Calculations on Ir on the B site (Ir(B)) in cubic boron nitride with DFT-r2SCAN (remark: the spin is unsure) yield a local magnetic moment on the Ir atom in charge state 0, within its PAW sphere of 1.03 Bohr magnetons, a local magnetic moment on the Ir atom in charge state -1, within its PAW sphere of 1.54 Bohr magnetons and a local magnetic moment on the Ir atom in charge state -2, within its PAW sphere of 1.02 Bohr magnetons.